Calculated properties

[HSE06, with r2SCAN's spin-orbit correction] orthorhombic cadmium diphosphide: theoretical band gap in the photodiode = 2.10 eV
[HSE06, with r2SCAN's spin-orbit correction] Zr3GeO8 (I-42m): theoretical band gap in the photodiode = 5.72 eV
[HSE06, with r2SCAN's spin-orbit correction] Na2ZnGeO4 (Pc): theoretical band gap in the photodiode = 4.56 eV
[HSE06, without spin-orbit coupling] NdOCl (P4/nmm), wavelength: 160, thickness: 2000, diameter: 50, bias: 3, gap: HSE06, bands: semilocal (remark: 4f levels left out): theoretical band gap in the photodiode = 6.06 eV
[HSE06, with r2SCAN's spin-orbit correction] stannite CuZn2InSe4: theoretical band gap in the photodiode = 1.38 eV
[HSE06, with r2SCAN's spin-orbit correction] Bi3SbTe6 (P21/m): theoretical band gap in the photodiode = 0.60 eV
[HSE06, with r2SCAN's spin-orbit correction] ScRhTe (F-43m), wavelength: 355, thickness: 2000, diameter: 50, bias: 3, gap: HSE06, bands: hse06: theoretical band gap in the photodiode = 1.00 eV
[HSE06, without spin-orbit coupling] zinc aluminum sulfide (Zn2Al2S5) (P21): theoretical band gap in the photodiode = 4.30 eV
[HSE06, without spin-orbit coupling] Na2Zn2Si2O7 (Ama2): theoretical band gap in the photodiode = 5.27 eV
[HSE06, with r2SCAN's spin-orbit correction] PtGeS (Pca21): theoretical band gap in the photodiode = 1.42 eV
[HSE06, with r2SCAN's spin-orbit correction] Li4Bi2O5 (P-1): theoretical band gap in the photodiode = 3.44 eV
[HSE06, with r2SCAN's spin-orbit correction] Ag6Si2O7 (silver disilicate) (P2/c): theoretical band gap in the photodiode = 1.59 eV
[HSE06, with r2SCAN's spin-orbit correction] alpha-Na2PtO3 (C2/c): theoretical band gap in the photodiode = 3.19 eV
[HSE06, without spin-orbit coupling] 27R-SiC (R3m): theoretical band gap in the photodiode = 2.92 eV
[HSE06, with r2SCAN's spin-orbit correction] CuGa2AsS2 (I-4m2), wavelength: 355, thickness: 2000, diameter: 50, bias: 3, gap: HSE06, bands: hse06: theoretical band gap in the photodiode = 1.20 eV
[HSE06, with r2SCAN's spin-orbit correction] CaSb2Te4 (R-3m): theoretical band gap in the photodiode = 0.53 eV